First-principles data

crystal & space group & method & bulk modulus K [GPa] \\
\hline
NaYIn$_2$Br$_6$ & #146 & GGA-PBEsol & 16 \\